Calculated properties

[DFT-PBEsol] DyFeSi (P4/nmm), compare: mixture (remark: 4f levels left out): GGA-PBEsol atomic volume = 17.00 A^3/atom, PBEsol formation enthalpy ΔH_f at 0 K = -0.698 eV/atom
[DFT-PBEsol] NiZr8As4Te8 (R-3m), compare: mixture: GGA-PBEsol atomic volume = 23.38 A^3/atom, PBEsol formation enthalpy ΔH_f at 0 K = -0.993 eV/atom, largest atomic magnetic moment calculated with the PBEsol functional = 0.00 Bohr magnetons